compound & case & functional & remark & infrared intensity (per cell, field normal to the surface) [km/mol] \\
\hline
AlN(10-10) fully covered with Al–NH$_2$ and N–H groups (one adsorbate per top-layer Al or N) & band of the antisymmetric C-H stretch of CH3 bonded to C (6 modes per cell) at the reacting site after the step N-H* + Hf(NEtMe)4 → N-Hf(NEtMe)3* + HNEtMe, slab model with a cell area of 0.9 nm² & rev-vdW-DF2 & not checked against measurements; the product may have lower forms & 30 \\
(0001) face of beta-Si$_3$N$_4$ carrying 6.0 NH$_2$ sites and 6.0 NH sites per nm² & band of the bend of NH bonded to two Si (the lower in wavenumber of 2 such; one mode per cell) at the reacting site after the step N-H* + MoF6 → N-MoF5* + HF, slab model with a cell area of 1.5 nm² & r2SCAN+rVV10 & not checked against measurements; the product may have lower forms & 0.0 \\